Simulation summary

1. C4H4CaO6 (space group C2/c): r2SCAN+rVV10 average Bader volume of Ca 11.8 Å^3, average Bader volume of H 3.5 Å^3, average Bader volume of C 5.2 Å^3, average Bader volume of O 15.0 Å^3
2. intermetallic Zr6PdBi2 (space group P-62m): r2SCAN meta-GGA average Bader volume of Zr 18.9 Å^3, average Bader volume of Pd 26.5 Å^3, average Bader volume of Bi 32.3 Å^3
3. C16H36Ag2N8O8 (space group P-1): r2SCAN+rVV10 average Bader volume of Ag 19.9 Å^3, average Bader volume of C 6.7 Å^3, average Bader volume of O 17.6 Å^3, average Bader volume of N 10.2 Å^3, average Bader volume of H 5.2 Å^3
4. AgCO2 (space group P2_1/c): r2SCAN meta-GGA average Bader volume of Ag 18.5 Å^3, average Bader volume of C 4.4 Å^3, average Bader volume of O 12.9 Å^3